Calculated properties

- Ir(111), with a quarter layer of O in fcc hollows (2×2), surface Ir atom (bonded to 9 Ir, and to C of the adsorbate; 1.1 Å below the adsorbate-free surface's top heavy atom; one of 2 alike) beside reacted InMe3 (split into CH3In (on Ir) and 2 × CH3 (on Ir)), coverage 0.98 per nm²: RPBE ΔSCF on r2SCAN+rVV10 geometries (remark: its lab check passed, but had no case like this; other products may be lower) core-level Ir 4f7/2 binding energy (from the Fermi level, calibrated to one measured line) 60.39 eV, core-level Ir 4f7/2 binding-energy shift (relative to the substrate's own line) -0.42 eV